[HSE06] As dangling-bond centre with one As, one Ga and one In neighbour near the interface of Al2O3 and As-terminated In0.5Ga0.5As(001), 1.4 Å into the In0.5Ga0.5As from interface 2, the lower As-terminated (001) face of In0.5Ga0.5As against Al2O3, total charge 0, reaction: among the atoms of As• + HCl, a step that breaks As-H and forms As-H (remark: one path at one site in one model; the dangling bond's spin starts on another atom; not checked against measurements): reaction energy (final less initial state) = -0.06 eV
[LC-ωPBE] Si3≡Si• dangling bond near the HfSiO4/Si(001) interface, 0.6 Å into the Si from interface 1, the upper (001) face of Si against HfSiO4, total charge 0, reaction: Si• + HF → Si-F + H (remark: one path at one site in one model; the released atom ends up bonded, not free; not checked against measurements): reaction energy (final less initial state) = 0.69 eV
[HSE06] N dangling bond (backed by two Si) near the interface of Si3N4 on the polar faces of Al0.25Ga0.75N, 2.7 Å into the amorphous Si3N4 from interface 1, the metal face, (0001), of Al0.25Ga0.75N against Si3N4, total charge 0, reaction: N• + H2 → N-H + H (remark: one path at one site in one model; the dangling bond's spin starts on another atom; the released atom ends up bonded, not free; not checked against measurements): reaction energy (final less initial state) = -1.69 eV
[RPBE] near-interface Ge dangling bond with two O and one Ge back-bonds at GeO2 on Ge(001) (model 2), 1.1 Å into the amorphous GeO2 from interface 1, total charge 0, reaction: Ge• + HF → Ge-F + H (remark: one path at one site in one model; an end point may not be fully relaxed; the path dips below its start; not checked against measurements): reaction energy (final less initial state) = 1.28 eV
[HISS] near-interface Si dangling bond with two O and one Si back-bonds at SiO2 on Si(001) (model 2), 0.9 Å into the amorphous SiO2 from interface 1, total charge 0, reaction: Si-H → bare Si + H on a nearby anion (remark: one path at one site in one model; the same calculation in HSE06 missed its lab check): reaction energy (final less initial state) = 2.76 eV
[RPBE] regular Si-O bond near the interface of SiO2 on the polar faces of GaN, 1.3 Å into the amorphous SiO2 from interface 1, the Ga face, (0001), of GaN against SiO2, total charge 0, reaction: Si-O + H2O → Si-OH + H-O (remark: one path at one site in one model; an end point may not be fully relaxed; the products have a lower arrangement; not checked against measurements): reaction energy (final less initial state) = 0.23 eV
[HISS] oxygen vacancy near the a-SiO2/a-InGaZnO4 interface, 3.1 Å into the amorphous InGaZnO4 from interface 2, total charge +2, reaction: H in the O vacancy + H on a nearby anion → the vacancy + H2 (remark: one path at one site in one model; the H2 is bound to the site; the end is hardly a minimum; the reactants have a lower arrangement; not checked against measurements): reaction energy (final less initial state) = 1.16 eV
[RPBE] near-interface Si dangling bond with three C neighbours at nitrided SiO2 on the (0001) and (000-1) faces of 4H-SiC, 0.7 Å into the 4H-SiC from interface 1, the Si face, (0001), of 4H-SiC against nitrided SiO2, total charge 0, reaction: Si• + HF → Si-F + H (remark: one path at one site in one model; the reactants have a lower arrangement; the products have a lower arrangement; not checked against measurements): reaction energy (final less initial state) = 0.01 eV
[HISS] a regular Zn-O bond near the interface of amorphous Al2O3 on amorphous InGa3Zn2O8, 0.5 Å into the amorphous InGa3Zn2O8 from interface 2, total charge 0, reaction: among the atoms of Zn-O + H2O, a step that breaks O-Al, Al-O and O-H and forms In-O, O-Al and O-H (remark: one path at one site in one model; not checked against measurements): reaction energy (final less initial state) = 0.29 eV
[RPBE] regular B-N bond near the interface of h-BN on monolayer WSe2, 1.9 Å into the h-BN from interface 1, total charge 0, reaction: among the atoms of B-N + H2, a step that breaks H-H and forms B-H and N-H (remark: one path at one site in one model; may include a change elsewhere in the stack; not checked against measurements): reaction energy (final less initial state) = 1.27 eV
[HISS] regular Al-O bond near the interface of Al2O3 on GaN(0001), 1.6 Å into the amorphous Al2O3 from interface 1, the Ga face, (0001), of GaN against Al2O3, total charge 0, reaction: Al-O + H2O → Al-OH + H-O (remark: one path at one site in one model; the bonds that change differ from those named; not checked against measurements): reaction energy (final less initial state) = 0.49 eV
[r2SCAN] a Ga dangling bond (backed by two As and one O) near the interface of Al2O3 on Ga-terminated GaAs(001), 0.8 Å into the GaAs from interface 1, the upper cation-terminated (001) face of GaAs against Al2O3, total charge 0, reaction: Ga-H + HF → Ga-F + H2 (remark: one path at one site in one model; the start is hardly a minimum; the products have a lower arrangement; not checked against measurements): reaction energy (final less initial state) = -1.37 eV